Calculated properties

With r2SCAN, we obtain for the oxygen interstitial in tungsten (Im-3m) (108 atoms in the defect-free supercell) a greatest principal value of the double-force tensor of 18.8 eV.